First-principles data

| Compound | Case | Functional | Remark | Result |
|---|---|---|---|---|
| amorphous Ga-Zn oxide (Ga:Zn = 2:1) | 11 O atoms (those within 4 Å of the defect) at an O vacancy (charge 0; the missing O was bonded to 2 Ga and 1 Zn; nearest metals Zn at 1.5 Å, Ga at 1.6 Å, Ga at 1.8 Å, Ga at 3.1 Å and Ga at 3.3 Å) | DFT (r2SCAN) | not checked against measurements; a learned potential made the glass | mean initial-state O 1s binding-energy shift (relative to the same atoms without the defect) -0.14 eV |
| amorphous Ga-Zn mixed oxide with a molar Ga-to-Zn ratio of 1:1 | 12 O atoms (those within 4 Å of the defect) at an O vacancy (charge +2; the missing O was bonded to 2 Ga and 1 Zn; nearest metals Zn at 2.0 Å, Ga at 2.2 Å, Ga at 2.9 Å, Zn at 3.3 Å and Ga at 3.5 Å) | DFT (r2SCAN) | not checked against measurements; a learned potential made the glass; without the cell's charged background, about 0.2 eV higher per unit of positive charge | mean initial-state O 1s binding-energy shift (relative to the same atoms without the defect) 0.21 eV |
| InGaZnO₄ (amorphous, low density, 5.24 g/cm³) | 12 O atoms (those within 4 Å of the defect) at an O vacancy (charge +2; the missing O was bonded to 1 In, 1 Ga and 1 Zn; nearest metals Ga at 2.4 Å, In at 2.5 Å, Zn at 2.6 Å, Ga at 2.8 Å and Zn at 3.3 Å) | DFT (r2SCAN) | not checked against measurements; a learned potential made the glass; without the cell's charged background, about 0.2 eV higher per unit of positive charge | mean initial-state O 1s binding-energy shift (relative to the same atoms without the defect) 0.24 eV |
| amorphous Ga-Zn oxide (Ga:Zn = 1:2) | 13 non-hydroxyl O atoms (those within 4 Å of the defect) at interstitial H (charge +1; as a hydroxyl; nearest metals Zn at 2.2 Å, Ga at 2.5 Å, Zn at 2.5 Å, Zn at 2.9 Å and Ga at 3.0 Å) | DFT (r2SCAN) | not checked against measurements; a learned potential made the glass; without the cell's charged background, about 0.2 eV higher per unit of positive charge | mean initial-state O 1s binding-energy shift (relative to the same atoms without the defect) 0.21 eV |
| amorphous In-Zn mixed oxide with a molar In-to-Zn ratio of 1:2 | 16 O atoms (those within 4 Å of the defect) at an O vacancy holding two H (charge 0; as two H on metals; the missing O was bonded to 2 In and 1 Zn; nearest metals Zn at 1.8 Å, In at 1.9 Å, In at 2.4 Å, In at 3.1 Å and Zn at 3.6 Å) | DFT (r2SCAN) | not checked against measurements; a learned potential made the glass | mean initial-state O 1s binding-energy shift (relative to the same atoms without the defect) 0.08 eV |
| amorphous In-Zn mixed oxide with a molar In-to-Zn ratio of 1:5 | 11 O atoms (those within 4 Å of the defect) at interstitial H (charge -1; as H on metal; nearest metals Zn at 1.6 Å, Zn at 1.7 Å, Zn at 2.9 Å, Zn at 3.2 Å and Zn at 3.2 Å) | DFT (r2SCAN) | not checked against measurements; a learned potential made the glass; usually not the lowest form at this charge; includes a lasting rearrangement of the glass; without the cell's charged background, about 0.2 eV higher per unit of positive charge | mean initial-state O 1s binding-energy shift (relative to the same atoms without the defect) -0.03 eV |
| amorphous 3:1:2 indium-gallium-zinc oxide | 18 O atoms (those within 4 Å of the defect) at an O vacancy with one H 3.3 Å away (charge -1; as H on metal; the missing O was bonded to 3 In and 1 Zn; the metals nearest to the vacant site are In at 1.7 Å, In at 2.1 Å, In at 2.5 Å, In at 2.7 Å and Zn at 3.7 Å) | DFT (r2SCAN) | not checked against measurements; a learned potential made the glass; it may ionize in a larger cell; metals trap two of the electrons, and in HSE06 such forms are almost never as stable as charge +1; without the cell's charged background, about 0.2 eV higher per unit of positive charge | mean initial-state O 1s binding-energy shift (relative to the same atoms without the defect) 0.02 eV |
| amorphous In-Ga mixed oxide with a molar In-to-Ga ratio of 2:1 | 14 non-hydroxyl O atoms (those within 4 Å of the defect) at interstitial H (charge +1; as a hydroxyl; nearest metals Ga at 2.4 Å, In at 2.6 Å, Ga at 2.7 Å, In at 2.7 Å and Ga at 2.8 Å) | DFT (r2SCAN) | not checked against measurements; a learned potential made the glass; without the cell's charged background, about 0.2 eV higher per unit of positive charge | mean initial-state O 1s binding-energy shift (relative to the same atoms without the defect) 0.14 eV |
| amorphous form of Ga₂O₃ | 14 O atoms (those within 4 Å of the defect) at an O vacancy with one H 2.1 Å away (charge -1; as H on metal; the missing O was bonded to 3 Ga; the metals nearest to the vacant site are Ga at 1.4 Å, Ga at 1.6 Å, Ga at 2.2 Å, Ga at 3.2 Å and Ga at 3.6 Å) | DFT (r2SCAN) | not checked against measurements; a learned potential made the glass; metals trap two of the electrons; without the cell's charged background, about 0.2 eV higher per unit of positive charge | mean initial-state O 1s binding-energy shift (relative to the same atoms without the defect) -0.14 eV |
| amorphous In-Ga mixed oxide with a molar In-to-Ga ratio of 1:1 | 108 O atoms, sample 8, generated by quenching, no defect introduced | DFT (r2SCAN) | not checked against measurements; a learned potential made the glass | mean initial-state O 1s binding-energy shift (of the 28 bonded to 1 In and 2 Ga, relative to the mean of all) 0.00 eV; mean initial-state O 1s binding-energy shift (of the 3 bonded to 1 In and 3 Ga, relative to the mean of all) 0.36 eV |
| amorphous In-Ga-Zn oxide (In:Ga:Zn = 2:3:1) | 11 non-hydroxyl O atoms (those within 4 Å of the defect) at interstitial H (charge -1; as a hydroxyl; nearest metals Ga at 2.1 Å, Ga at 2.3 Å, In at 2.4 Å, Zn at 2.7 Å and Zn at 3.2 Å) | DFT (r2SCAN) | not checked against measurements; a learned potential made the glass; the structure isn't a minimum in HSE06; metals trap two of the electrons, and in HSE06 such forms are almost never as stable as charge +1; without the cell's charged background, about 0.2 eV higher per unit of positive charge | mean initial-state O 1s binding-energy shift (relative to the same atoms without the defect) -0.03 eV |
| amorphous In-Ga mixed oxide with a molar In-to-Ga ratio of 1:2 | 15 O atoms (those within 4 Å of the defect) at an O vacancy holding one H (charge -1; as H on metal; the missing O was bonded to 1 In and 2 Ga; nearest metals Ga at 1.5 Å, In at 1.6 Å, Ga at 2.3 Å, Ga at 3.3 Å and In at 3.4 Å) | DFT (r2SCAN) | not checked against measurements; a learned potential made the glass; metals trap two of the electrons, and in HSE06 such forms are almost never as stable as charge +1; without the cell's charged background, about 0.2 eV higher per unit of positive charge | mean initial-state O 1s binding-energy shift (relative to the same atoms without the defect) -0.04 eV |